amorphous gallium-zinc oxide (1:5 Ga:Zn), O atom (of a hydroxyl; neighbours Zn at 1.94 Å (which has 4 O), Zn at 2.08 Å (4 O), Zn at 2.12 Å (4 O); H at 0.967 Å; 0.97 Å from the defect) at interstitial H (charge +1; as a hydroxyl; nearest metals Zn at 2.4 Å, Zn at 2.6 Å, Zn at 2.6 Å, Zn at 2.6 Å and Zn at 2.7 Å), 1 eV broadening applied, energy calibrant: measured ZnO peak / LAK with a full core hole on r²SCAN geometries (remark: such values missed their lab check; a learned potential made the glass) / O K-edge absorption onset at a cross section of 0.25 Mb: 533.52 eV / O K-edge XAS centroid (528–548 eV): 539.43 eV / position of the 1st of 3 absorption peaks at the O K edge: 535.2 eV / O K-edge absorption peak energy (2nd of 3 peaks): 537.9 eV / O K-edge XANES peak position (peak 3 of 3): 545.0 eV
amorphous mixed oxide of indium, gallium and zinc in the atomic proportions 5:1:6, O atom (neighbours Ga at 1.89 Å (which has 4 O), Zn at 1.96 Å (4 O), In at 2.24 Å (5 O), Zn at 2.27 Å (5 O)), defect-free, melt-quenched sample 6, broadened by 1 eV, energy scale aligned to the experimental peak of ZnO / LAK with a full core hole on r²SCAN geometries (remark: such values missed their lab check; a learned potential made the glass) / O K-edge absorption onset at a cross section of 0.25 Mb: 532.26 eV / O K-edge XAS centroid (528–548 eV): 538.29 eV / position of the only O K-edge absorption peak: 534.9 eV
amorphous mixed oxide of indium, gallium and zinc in the atomic proportions 1:1:2, O atom (of a hydroxyl; neighbours Ga at 1.93 Å (which has 4 O), Zn at 2.06 Å (4 O), In at 2.31 Å (6 O); H at 0.982 Å; 0.98 Å from the defect) at interstitial H (charge +1; as a hydroxyl; nearest metals Ga at 2.4 Å, Zn at 2.5 Å, Ga at 2.7 Å, Zn at 2.8 Å and In at 2.9 Å), 1 eV broadening applied, energy calibrant: measured ZnO peak / r²SCAN with a full core hole (remark: such values missed their lab check; a learned potential made the glass) / O K-edge absorption onset at a cross section of 0.25 Mb: 534.28 eV / O K-edge XAS centroid (528–548 eV): 539.50 eV / position of the 1st of 2 absorption peaks at the O K edge: 536.5 eV / O K-edge absorption peak energy (2nd of 2 peaks): 539.3 eV
amorphous mixed oxide of indium, gallium and zinc in the atomic proportions 10:1:1, O atom (of a hydroxyl; neighbours In at 2.14 Å (which has 6 O), In at 2.25 Å (6 O), In at 2.30 Å (6 O); H at 0.989 Å; 0.99 Å from the defect) at interstitial H (charge +1; as a hydroxyl; nearest metals In at 2.4 Å, In at 2.6 Å, In at 2.7 Å, In at 2.8 Å and In at 3.1 Å), 1 eV broadening applied, energy calibrant: measured ZnO peak / r²SCAN with a full core hole (remark: such values missed their lab check; a learned potential made the glass) / O K-edge absorption onset at a cross section of 0.25 Mb: 533.38 eV / O K-edge XAS centroid (528–548 eV): 539.42 eV / position of the 1st of 3 absorption peaks at the O K edge: 536.4 eV / O K-edge absorption peak energy (2nd of 3 peaks): 538.6 eV / O K-edge XANES peak position (peak 3 of 3): 540.7 eV
amorphous mixed oxide of indium, gallium and zinc in the atomic proportions 1:3:6, O atom (neighbours Zn at 1.92 Å (which has 4 O), Zn at 1.94 Å (5 O), Zn at 1.97 Å (5 O), Zn at 2.01 Å (5 O)), defect-free, melt-quenched sample 5, broadened by 1 eV, energy scale aligned to the experimental peak of ZnO / r²SCAN with half a core hole (remark: such values missed their lab check; a learned potential made the glass) / O K-edge absorption onset at a cross section of 0.25 Mb: 531.89 eV / O K-edge XAS centroid (528–548 eV): 539.30 eV / position of the 1st of 2 absorption peaks at the O K edge: 535.0 eV / O K-edge absorption peak energy (2nd of 2 peaks): 543.5 eV
amorphous gallium-zinc oxide (2:1 Ga:Zn), O atom (neighbours Ga at 1.90 Å (which has 5 O), Zn at 1.99 Å (4 O), Zn at 2.01 Å (4 O), Zn at 2.03 Å (4 O)), defect-free, melt-quenched sample 6, broadened by 1 eV, energy scale aligned to the experimental peak of ZnO / r²SCAN with half a core hole (remark: such values missed their lab check; a learned potential made the glass) / O K-edge absorption onset at a cross section of 0.25 Mb: 532.47 eV / O K-edge XAS centroid (528–548 eV): 539.28 eV / position of the 1st of 2 absorption peaks at the O K edge: 535.1 eV / O K-edge absorption peak energy (2nd of 2 peaks): 541.9 eV
low-density amorphous InGaZnO4 (4.75 g/cm³), O atom (neighbours Ga at 1.88 Å (which has 4 O), In at 2.03 Å (5 O), In at 2.11 Å (3 O); 3.15 Å from the defect) at an O vacancy (charge 0; the missing O was bonded to 1 In and 2 Ga; nearest metals In at 1.6 Å, Ga at 1.6 Å, Ga at 2.5 Å, Ga at 3.3 Å and Ga at 3.6 Å), 1 eV broadening applied, energy calibrant: measured ZnO peak / r²SCAN with half a core hole (remark: such values missed their lab check; a learned potential made the glass; includes a lasting rearrangement of the glass) / O K-edge absorption onset at a cross section of 0.25 Mb: 531.42 eV / O K-edge XAS centroid (528–548 eV): 538.85 eV / position of the 1st of 4 absorption peaks at the O K edge: 533.8 eV / O K-edge absorption peak energy (2nd of 4 peaks): 536.9 eV / O K-edge XANES peak position (peak 3 of 4): 541.1 eV / position of the 4th of 4 absorption peaks at the O K edge: 544.6 eV
amorphous gallium-zinc oxide (1:1 Ga:Zn), O atom (neighbours Ga at 1.85 Å (which has 4 O), Ga at 1.96 Å (5 O), Zn at 2.03 Å (4 O)), defect-free, melt-quenched sample 4, broadened by 1 eV, energy scale aligned to the experimental peak of ZnO / LAK with a full core hole on r²SCAN geometries (remark: such values missed their lab check; a learned potential made the glass) / O K-edge absorption onset at a cross section of 0.25 Mb: 532.46 eV / O K-edge XAS centroid (528–548 eV): 538.27 eV / position of the 1st of 2 absorption peaks at the O K edge: 534.5 eV / O K-edge absorption peak energy (2nd of 2 peaks): 546.1 eV
amorphous indium-gallium oxide (2:1 In:Ga), O atom (neighbours Ga at 1.89 Å (which has 4 O), In at 2.11 Å (5 O), In at 2.21 Å (6 O), In at 2.41 Å (6 O)), defect-free, melt-quenched sample 3, broadened by 1 eV, energy scale aligned to the experimental peak of ZnO / r²SCAN with half a core hole (remark: such values missed their lab check; a learned potential made the glass) / O K-edge absorption onset at a cross section of 0.25 Mb: 531.30 eV / O K-edge XAS centroid (528–548 eV): 538.79 eV / position of the 1st of 3 absorption peaks at the O K edge: 533.5 eV / O K-edge absorption peak energy (2nd of 3 peaks): 539.1 eV / O K-edge XANES peak position (peak 3 of 3): 540.3 eV
amorphous mixed oxide of indium, gallium and zinc in the atomic proportions 4:2:3, O atom (neighbours Ga at 1.83 Å (which has 4 O), Zn at 2.00 Å (4 O), In at 2.11 Å (5 O); 2.72 Å from the defect) at an O vacancy (charge 0; the missing O was bonded to 2 In and 2 Zn; nearest metals Zn at 1.8 Å, In at 1.9 Å, Zn at 2.1 Å, In at 2.4 Å and Ga at 3.4 Å), 1 eV broadening applied, energy calibrant: measured ZnO peak / LAK with a full core hole on r²SCAN geometries (remark: such values missed their lab check; a learned potential made the glass) / O K-edge absorption onset at a cross section of 0.25 Mb: 530.98 eV / O K-edge XAS centroid (528–548 eV): 538.87 eV / position of the 1st of 5 absorption peaks at the O K edge: 534.4 eV / O K-edge absorption peak energy (2nd of 5 peaks): 538.1 eV / O K-edge XANES peak position (peak 3 of 5): 539.8 eV / position of the 4th of 5 absorption peaks at the O K edge: 542.4 eV
amorphous In-Ga-Zn oxide (In:Ga:Zn = 3:2:1), O atom (neighbours Ga at 1.80 Å (which has 4 O), Zn at 1.91 Å (5 O), Zn at 1.92 Å (4 O)), defect-free, quenched sample 5, 1 eV broadening, energy scale calibrated to ZnO's measured peak / r²SCAN with a full core hole (remark: such values missed their lab check; a learned potential made the glass) / O K-edge absorption onset at a cross section of 0.25 Mb: 532.49 eV / O K-edge XAS centroid (528–548 eV): 538.58 eV / position of the 1st of 2 absorption peaks at the O K edge: 535.6 eV / O K-edge absorption peak energy (2nd of 2 peaks): 539.6 eV
amorphous indium-zinc oxide (1:5 In:Zn), O atom (neighbours Zn at 1.99 Å (which has 4 O), Zn at 2.00 Å (4 O), Zn at 2.07 Å (4 O), In at 2.33 Å (6 O), In at 2.34 Å (6 O)), defect-free, melt-quenched sample 5, broadened by 1 eV, energy scale aligned to the experimental peak of ZnO / LAK with a full core hole on r²SCAN geometries (remark: such values missed their lab check; a learned potential made the glass) / O K-edge absorption onset at a cross section of 0.25 Mb: 532.15 eV / O K-edge XAS centroid (528–548 eV): 538.19 eV / position of the 1st of 4 absorption peaks at the O K edge: 533.7 eV / O K-edge absorption peak energy (2nd of 4 peaks): 535.7 eV / O K-edge XANES peak position (peak 3 of 4): 537.7 eV / position of the 4th of 4 absorption peaks at the O K edge: 544.9 eV
amorphous indium-zinc oxide (1:1 In:Zn), O atom (neighbours Zn at 1.95 Å (which has 4 O), Zn at 2.00 Å (4 O), Zn at 2.02 Å (4 O), In at 2.13 Å (5 O)), defect-free, melt-quenched sample 7, broadened by 1 eV, energy scale aligned to the experimental peak of ZnO / r²SCAN with a full core hole (remark: such values missed their lab check; a learned potential made the glass) / O K-edge absorption onset at a cross section of 0.25 Mb: 532.03 eV / O K-edge XAS centroid (528–548 eV): 538.67 eV / position of the 1st of 2 absorption peaks at the O K edge: 534.1 eV / O K-edge absorption peak energy (2nd of 2 peaks): 544.2 eV
amorphous In-Ga oxide (In:Ga = 3:1), O atom (of a hydroxyl; neighbours In at 2.29 Å (which has 6 O), In at 2.40 Å (6 O), In at 2.44 Å (6 O); H at 0.981 Å; 0.98 Å from the defect) at interstitial H (charge +1; as a hydroxyl; nearest metals In at 2.5 Å, In at 2.7 Å, In at 2.9 Å, In at 3.2 Å and In at 3.3 Å), 1 eV broadening, energy scale calibrated to ZnO's measured peak / r²SCAN with a full core hole (remark: such values missed their lab check; a learned potential made the glass) / O K-edge absorption onset at a cross section of 0.25 Mb: 532.91 eV / O K-edge XAS centroid (528–548 eV): 538.81 eV / position of the 1st of 2 absorption peaks at the O K edge: 535.9 eV / O K-edge absorption peak energy (2nd of 2 peaks): 539.3 eV
amorphous In-Ga-Zn oxide (In:Ga:Zn = 1:2:1), O atom (neighbours Ga at 1.82 Å (which has 4 O), Ga at 1.85 Å (4 O), Zn at 1.97 Å (4 O)), defect-free, quenched sample 5, 1 eV broadening, energy scale calibrated to ZnO's measured peak / r²SCAN with a full core hole (remark: such values missed their lab check; a learned potential made the glass) / O K-edge absorption onset at a cross section of 0.25 Mb: 532.39 eV / O K-edge XAS centroid (528–548 eV): 539.09 eV / position of the 1st of 2 absorption peaks at the O K edge: 535.0 eV / O K-edge absorption peak energy (2nd of 2 peaks): 537.6 eV
amorphous gallium-zinc oxide (5:1 Ga:Zn), O atom (neighbours Ga at 1.83 Å (which has 4 O), Ga at 1.95 Å (5 O), Zn at 2.07 Å (4 O)), defect-free, melt-quenched sample 3, broadened by 1 eV, energy scale aligned to the experimental peak of ZnO / r²SCAN with half a core hole (remark: such values missed their lab check; a learned potential made the glass) / O K-edge absorption onset at a cross section of 0.25 Mb: 532.62 eV / O K-edge XAS centroid (528–548 eV): 538.77 eV / position of the 1st of 3 absorption peaks at the O K edge: 534.7 eV / O K-edge absorption peak energy (2nd of 3 peaks): 538.1 eV / O K-edge XANES peak position (peak 3 of 3): 540.6 eV